{"compound": "lutetium boride (LuB₆)", "space_group": "Pm-3m", "method": "r2SCAN+rVV10", "incompressibility [GPa]": 182}
{"compound": "cobalt palladium silicide (CoPd₃Si₄)", "space_group": "Pm", "system": "-1.2% (001) biaxial strain", "method": "GGA-PBEsol", "lattice parameter a [Å]": 5.402, "unit-cell parameter b [Å]": 3.301, "unit-cell parameter c [Å]": 6.079, "volumetric mass density [g/cc]": 7.516, "mean NN distance [Å]": 2.349, "distance from silicon to the closest atom in its first coordination shell [Å]": 2.295}
{"compound": "SnSi₇C₈", "space_group": "R3m", "method": "PET-OMAD-S (machine-learned potential)", "lowest q = 0 optical phonon frequency ν_opt (minus sign if imaginary) [1/cm]": 73.81}
{"compound": "ferroelectric LiTaO3", "space_group": "R3c", "system": "+1.2% biaxial strain in the (0001) plane", "method": "GGA-PBE", "E_strain [meV atom⁻¹]": 1.855, "mean in-plane stress σ_∥ (positive = tensile) [GPa]": 2.584}
{"compound": "HfTaPtZn", "space_group": "P4mm", "method": "GGA-PBEsol", "formation energy per atom [eV/atom]": -0.33}
{"compound": "iron cobalt boride (FeCoB₂)", "space_group": "P2₁/m", "system": "+0.75% [010] uniaxial strain", "method": "GGA-PBE", "net spin moment [μ_B/atom]": 0.26}
{"compound": "indium aluminum oxide (InAlO₃)", "space_group": "R32", "system": "-2% (10-10) biaxial strain", "method": "GGA-PBEsol", "V/N [A^3/atom]": 10.3}
{"compound": "SnSi₄C₅", "space_group": "Cm", "system": "-0.5% [010] uniaxial strain", "method": "PET-OMAD-S (machine-learned potential)", "E_strain [meV atom⁻¹]": 0.317, "uniaxial stress (tension positive) [GPa]": -1.820}
{"compound": "WMo2S6", "space_group": "Cm", "system": "+1.5% uniaxial strain along [010]", "method": "PBE+D3(BJ)", "theoretical electronic band gap [eV]": 0.81}
{"compound": "Ni₅In₄Sn intermetallic", "space_group": "Cm", "system": "at the lattice parameters of Cu₅In₄Sn", "method": "GGA-PBEsol", "density of states N(E) averaged over approximately E_F ± 0.2 eV [states/eV per atom]": 0.737}
{"compound": "AlGa₃N₂P₂", "space_group": "P3m1", "method": "GGA-PBEsol", "formation energy per atom [eV/atom]": -0.39}
{"compound": "aluminum gallium oxide (AlGaO₃)", "space_group": "R3c", "system": "-0.5% [0001] uniaxial strain", "method": "DFT-LDA", "direction-averaged hole mass m_h (harmonic mean) [m_e]": 1.497, "E_strain [meV atom⁻¹]": 0.288, "uniaxial stress (tension positive) [GPa]": -1.789}
{"compound": "SnHfSSe₃", "space_group": "P3m1", "system": "+3% (0001) biaxial strain", "method": "PBE+D3(BJ)", "V/N [A^3/atom]": 25.4}
{"compound": "TiGeO4", "space_group": "Cmmm", "system": "-2% biaxial strain in the (100) plane", "method": "PET-MAD-S 1.6 (machine-learned potential)", "V/N [A^3/atom]": 9.6}
{"compound": "Ag₂ClBr", "space_group": "P3m1", "method": "GGA-PBEsol", "formation energy per atom [eV/atom]": -0.38}
{"compound": "Cu₄CoNiSn₂ intermetallic", "space_group": "Amm2", "system": "-2.4% [001] uniaxial strain", "method": "GGA-PBE", "lattice parameter a [Å]": 4.352, "unit-cell parameter b [Å]": 5.397, "unit-cell parameter c [Å]": 9.363, "volumetric mass density [g/cc]": 9.199, "mean NN distance [Å]": 2.581, "distance from copper to the closest atom in its first coordination shell [Å]": 2.534}
{"compound": "V₁₂AlSn₃ intermetallic", "space_group": "Pmmm", "system": "+2.25% (100) biaxial strain", "method": "PET-OMat-S (machine-learned potential)", "V/N [A^3/atom]": 15.3}
{"compound": "hafnium platinum sulfide (HfPtS₄)", "space_group": "P2/m", "method": "DFT-LDA", "remark": "doubtful: it includes the strain energy of another functional's geometry", "formation energy per atom [eV/atom]": -1.02}
{"compound": "Ge2ZrSnO6", "space_group": "R3m", "system": "+1% biaxial strain in the (10-10) plane", "method": "GGA-PBEsol", "V/N [A^3/atom]": 14.0}
{"compound": "Cs2CdZnO3", "space_group": "Pc", "system": "+3% biaxial strain in the (100) plane", "method": "GGA-PBEsol", "electron effective mass m* [m_e]": 0.18}
{"compound": "ThGeO4", "space_group": "I41/a", "system": "+0.75% biaxial strain in the (001) plane", "method": "r²SCAN", "remark": "without LO-TO splitting", "highest phonon wavenumber at q = 0 (without LO–TO splitting) [1/cm]": 766}
{"compound": "CdI2-type SnSe₂", "method": "PBE+D3(BJ)", "remark": "without LO-TO splitting", "highest phonon wavenumber at q = 0 (without LO–TO splitting) [1/cm]": 240}
{"compound": "ZnCdSi₂O₆", "space_group": "R3", "system": "+4.5% (0001) biaxial strain", "method": "GGA-PBEsol", "theoretical electronic band gap [eV]": 2.46}
{"compound": "manganese ruthenium phosphide (MnRuP₂)", "space_group": "P2₁/m", "system": "-4.5% (100) biaxial strain", "method": "AM05", "density of states N(E) averaged over approximately E_F ± 0.2 eV [states/eV per atom]": 0.360}